Simulation summary

anatase-structured TiO2 (0% biaxially strained (112) film, I41/amd structure, axes as in the parent anatase cell, taking a ≤ b) was studied in r2SCAN+rVV10 (remark: this method missed its lab check; r2SCAN+rVV10 missed a lab check of how strain shifts anatase's soft mode), where its soft-mode share of the ionic permittivity along a equals 0.82 and its soft-mode share of the ionic permittivity along b equals 0.82.